{"formula": "tetragonal SnPbSe2", "sg": "P4/mmm", "xc": "MACE-MPA-0 (machine-learned potential)", "remark": "doubtful: the cell and its end members may not have kept one structure", "energy of mixing ΔE_mix (reference states: PbSe and SnSe, both in space group Fm-3m) [meV per atom]": 5.680}